First-principles data

## Cu_Sc at the Σ3 (112)[1-10] STGB in L1₂ Al3Sc, solute coverage of 0.61 nm⁻²
DFT-PBEsol results
remark: not checked against measurements
segregation energy relative to the equivalent site in bulk Al3Sc (negative if bound), most stable site: -1.41 eV